Simulation summary

r2SCAN+rVV10//rev-vdW-DF2 run on Al(CH₃)₃* on Ru(0001) bearing 3.1 pre-adsorbed N,N′-dimethylacetamidinate (Me-amd) ligands per nm², 1.59 nm² cell, Me-amd: N,N'-dimethylacetamidinate (remark: the same calculation in rev-vdW-DF2 missed its lab check on clean surfaces; a pose with a barely broken bond is lower; an adsorbed state may be short-lived; it may split as it lands; the clean surface's cell may differ in width; it binds differently on the clean surface) finished: ΔΔE_ads vs. clean surface (positive = weaker binding) = 1.77 eV
optB88-vdW//rev-vdW-DF2 run on N₂H₄ adsorbed on (CH₃)₃CN-precovered Mo(321) with 3.0 (CH₃)₃CN per nm², supercell area of 1.67 nm² (remark: the same calculation in rev-vdW-DF2 missed its lab check on clean surfaces; the layer has a lower arrangement that the search missed; the search may have missed a lower arrangement of the layer; the clean surface's cell may differ in width) finished: ΔΔE_ads vs. clean surface (positive = weaker binding) = 0.23 eV
optB88-vdW//rev-vdW-DF2 run on chd adsorbed on Rh(111) precovered with 2.5 Me-amd per nm², 1.57 nm² cell, Me-amd: N,N'-dimethylacetamidinate, chd: 1,3-cyclohexadiene (remark: the same calculation in rev-vdW-DF2 missed its lab check on clean surfaces; the clean surface's cell may differ in width) finished: ΔΔE_ads vs. clean surface (positive = weaker binding) = 0.64 eV
optB88-vdW//rev-vdW-DF2 run on N₂H₄ adsorbate on Ir(111) precovered with ethylcyclopentadienyl at an areal density of 1.9 nm⁻², supercell area of 1.61 nm² (remark: the same calculation in rev-vdW-DF2 missed its lab check on clean surfaces; the clean surface's cell may differ in width) finished: ΔΔE_ads vs. clean surface (positive = weaker binding) = 0.31 eV